CNbSc in Pmmn; DFT-r2SCAN; interband ε2 (0.5 eV) 31; interband ε2 (0.75 eV) 33; interband ε2 (1 eV) 31; interband ε2 (1.25 eV) 26; interband ε2 (1.5 eV) 24; interband ε2 (2 eV) 14
BiSb11 in Cm; r²SCAN+rVV10; states at the Fermi level 0.036 per eV per atom
Co15Cr2Y2 in R-3m; DFT-r2SCAN; electrons per atom (filled shells, Y 4d) 2.4; band centre from the Fermi level (filled shells, Y 4d) -2.78 eV; electrons per atom (filled shells, Cr 3d) 5.3; band centre from the Fermi level (filled shells, Cr 3d) -2.34 eV; electrons per atom (filled shells, Co 3d) 7.7; band centre from the Fermi level (filled shells, Co 3d) -2.84 eV
KPaO2S in P4mm; r²SCAN shifted to the HSE06 gap; refractive index at 589 nm (across c) 2.07; refractive index at 589 nm (along c) 2.40
LaPdGa11 in C2/m; DFT-r2SCAN; field gradient Vzz (La) 7.56 ×10²¹ V/m²; field gradient's asymmetry (La) 0.45; quadrupole coupling size (La) 37.7 MHz; highest NQR line (La) 7.90 MHz
Ag8Au2Zn3 in P-1; DFT-r2SCAN; resistivity times mean free path along worst axis 13.5 ×10⁻¹⁶ Ω m²
As3GaO9 in Cc; DFT-r2SCAN; mean Bader basin volume (Ga) 6.9 Å³; mean Bader basin volume (As) 8.0 Å³; mean Bader basin volume (O) 15.7 Å³
C5H3BrO2 in P21/c; r²SCAN+rVV10; nearest neighbours (C–H) 1.08 Å; nearest neighbours (C–O) 1.22 Å; nearest neighbours (C–C) 1.35 Å; nearest neighbours (C–Br) 1.88 Å
CsCl-type BeCu; DFT-r2SCAN; mean Bader basin volume (Cu) 16.4 Å³; mean Bader basin volume (Be) 2.7 Å³
antimony triselenide (Sb2Se3) in P21/c, 121Sb Mössbauer effect; r²SCAN+rVV10; mean isomer shift against InSb -4.80 mm/s
rubidium tetrachloropalladate (Rb2PdCl4) in P4/mmm; r²SCAN+rVV10; electron density of states mass 1.9 m_e; effective density of conduction states at 300 K 6.7e+19 per cm³; distance to the next conduction band 3.79 eV; hole mass 6.1 m_e; hole density of states mass 14 m_e; effective density of valence states at 300 K 1.4e+21 per cm³
Ag2Ca3Ga4 in C2/m; DFT-r2SCAN; plasma frequency 3.72 eV; rms Fermi velocity 5.47 ×10⁵ m/s; resistivity times mean free path 21.1 ×10⁻¹⁶ Ω m²; lowest plasma frequency 2.78 eV; highest plasma frequency 4.32 eV; resistivity times mean free path along best axis 15.4 ×10⁻¹⁶ Ω m²
PbMnInCl5 in C2/c; r²SCAN+U+rVV10; distance to the next valence band of its spin 0.05 eV
Bi2Hf2Ni4Sb2Zr in I-42m; DFT-r2SCAN; quadrupole coupling size (Zr) 1.60 MHz; highest NQR line (Zr) 0.479 MHz; field gradient Vzz (Ni) -2.73 ×10²¹ V/m²; field gradient's asymmetry (Ni) 0.63; quadrupole coupling size (Ni) 10.7 MHz; highest NQR line (Ni) 5.69 MHz
AcMgO6Pu in P312; DFT-r2SCAN; hole mass (in the ab plane) 4.2 m_e; hole mass (along c) 0.99 m_e
CoFeS4 in P21/c; DFT-r2SCAN; resistivity times mean free path along worst axis 101 ×10⁻¹⁶ Ω m²; spin polarisation of current 100 %